Q: What does HSE06 on r2SCAN geometries give for Ga substituting for Si at the Si-core Lomer edge dislocation in CSi [F-43m] (Burgers vector 1/2⟨110⟩, line along ⟨110⟩, glide plane (001), core structure: 5/7 ring, one defect per 12.3 Å of line) (remark: the same calculation in r2SCAN missed its lab check in Si; the crystal between the cell's cores is strongly sheared)?
A: The Eb to the dislocation (Eb > 0 attractive), EF − E_VBM = 0.34 eV is 0.92 eV and the Eb to the dislocation (Eb > 0 attractive), EF − E_VBM = 2.18 eV is 0.79 eV.

Q: What does r²SCAN give for Au substituting for Ga at the Ga-core 60° perfect dislocation in AsGa [F-43m] (Burgers vector 1/2⟨110⟩, line along ⟨110⟩, glide plane (111), core structure: glide set, with a 5/7 ring and a single period, one defect per 16.0 Å of line) (remark: this method missed its lab check in Si)?
A: The dislocation binding energy of the defect with charge 0, positive if attractive is 1.54 eV.

Q: What does r²SCAN give for interstitial Ga in the core of the full 60° dislocation of Si [Fd-3m] (Burgers vector 1/2⟨110⟩, line along ⟨110⟩, glide plane (111), core structure: glide set, with a 5/7 ring and its core atoms paired along the line, one defect per 15.4 Å of line) (remark: this method missed its lab check)?
A: The Eb to the dislocation (Eb > 0 attractive), EF − E_VBM = 0.21 eV is 1.67 eV and the Eb to the dislocation (Eb > 0 attractive), EF − E_VBM = 0.34 eV is 1.67 eV.

Q: What does dielectric-dependent r2SCAN hybrid on r2SCAN geometries give for Be on Al's site at the Al core of the 30° Shockley partial in AlAs [F-43m] (Burgers vector 1/6⟨112⟩, line along ⟨110⟩, glide plane (111), core structure: glide set, with its core atoms paired along the line, one defect per 16.1 Å of line) (remark: the same calculation in r2SCAN missed its lab check in Si; includes the potential of a charged line, which depends on the cell)?
A: The segregation energy from the bulk (charge state -1) to the dislocation core (charge state +1), Fermi level at mid-gap, sign chosen so that positive means attraction is 0.80 eV.

Q: What does HSE06 on r2SCAN geometries give for silicon replacing gallium at the phosphorus core of the Lomer edge dislocation in GaP [F-43m] (Burgers vector 1/2⟨110⟩, line along ⟨110⟩, glide plane (001), core structure: 5/7 ring, one defect per 15.4 Å of line) (remark: the same calculation in r2SCAN missed its lab check in Si; includes the potential of a charged line, which depends on the cell; the crystal between the cell's cores is strongly sheared)?
A: The dislocation binding energy of the defect with charge +1, positive if attractive is 0.30 eV.

Q: What does HSE06 on r2SCAN geometries give for interstitial O atom at an edge-type threading dislocation (a-type) in GaN [P6_3mc] (Burgers vector 1/3⟨11-20⟩, line along [0001], glide plane (1-100), core structure: 8 ring, one defect per 10.4 Å of line) (remark: the same calculation in r2SCAN missed its lab check in Si; the clean core has a lower form, which was corrected for; the core shifts or is rebuilt, so it depends on the defects' spacing)?
A: The dislocation binding energy of the defect with charge 0, positive if attractive is 4.87 eV and the dislocation binding energy of the defect with charge +2, positive if attractive is 3.97 eV.

Q: What does HSE06 on r2SCAN geometries give for Be interstitial at the P-core 90° Shockley partial dislocation in InP [F-43m] (Burgers vector 1/6⟨112⟩, line along ⟨110⟩, glide plane (111), core structure: glide set, with the double-period reconstruction, one defect per 16.7 Å of line) (remark: the same calculation in r2SCAN missed its lab check in Si)?
A: The Eb to the dislocation (Eb > 0 attractive), EF − E_VBM = 0.55 eV is 0.88 eV and the Eb to the dislocation (Eb > 0 attractive), EF − E_VBM = 1.35 eV is 3.66 eV.

Q: What does dielectric-dependent r2SCAN hybrid on r2SCAN geometries give for Zn-site Mg in the core of the 30° Zn-core Shockley partial in SZn [F-43m] (Burgers vector 1/6⟨112⟩, line along ⟨110⟩, glide plane (111), core structure: glide set, unreconstructed, one defect per 15.2 Å of line) (remark: the same calculation in r2SCAN missed its lab check in Si)?
A: The dislocation binding energy of the defect with charge 0, positive if attractive is 0.09 eV.

Q: What does RPBE on PBEsol geometries give for Ga on Mo's site at the 1/2⟨111⟩ 71° mixed dislocation in Mo [Im-3m] (Burgers vector 1/2⟨111⟩, line along ⟨111⟩, glide plane (110), one defect per 8.1 Å of line) (remark: the same calculation in r2SCAN missed its lab check in other metals)?
A: The Eb to the dislocation, positive if attractive is 0.61 eV.

Task: estimate the HSE06 on r2SCAN geometries result for sodium interstitial at the Lomer edge dislocation in Ge [Fd-3m] (Burgers vector 1/2⟨110⟩, line along ⟨110⟩, glide plane (001), core structure: 5/7 ring, one defect per 16.1 Å of line) (remark: the same calculation in r2SCAN missed its lab check in Si; an electronic state is unsure; the crystal between the cell's cores is strongly sheared).
Answer: Eb to the dislocation (Eb > 0 attractive), EF − E_VBM = 0.05 eV 1.30 eV and Eb to the dislocation (Eb > 0 attractive), EF − E_VBM = 0.14 eV 1.30 eV